{"formula": "Sr2IrAuN", "sg": "P4/mmm", "case": "Mössbauer signal from 193Ir nuclei", "xc": "r²SCAN", "ΔEQ(Ir) [mm/s]": -8.81, "main component Vzz of the EFG tensor at Ir [×10²¹ V/m²]": -57.1, "electric field gradient asymmetry η at the iridium nucleus": 0.00}
{"formula": "ZnFeIrO6", "sg": "P-31c", "case": "193Ir Mössbauer spectrum", "xc": "r²SCAN", "ΔEQ(Ir) [mm/s]": -1.31, "main component Vzz of the EFG tensor at Ir [×10²¹ V/m²]": -7.46, "electric field gradient asymmetry η at the iridium nucleus": 0.94}
{"formula": "IrTeI", "sg": "P2_1/m", "case": "Mössbauer signal from 193Ir nuclei", "xc": "r2SCAN+rVV10", "ΔEQ(Ir) [mm/s]": 1.04, "main component Vzz of the EFG tensor at Ir [×10²¹ V/m²]": 6.11, "electric field gradient asymmetry η at the iridium nucleus": 0.80}
{"formula": "AgAuF", "sg": "P3m1", "case": "Mössbauer signal from 197Au nuclei", "xc": "r²SCAN", "ΔEQ(Au) [mm/s]": -0.10, "main component Vzz of the EFG tensor at Au [×10²¹ V/m²]": -0.92, "electric field gradient asymmetry η at the gold nucleus": 0.00}